La3Ir2Zn (Pnma); r²SCAN; volume 25 Å³/atom
hexagonal YCo6Si6 (P6/mmm); r²SCAN; mean Bader charge (Y) 1.59 e; mean Bader charge (Co) -0.40 e; mean Bader charge (Si) 0.13 e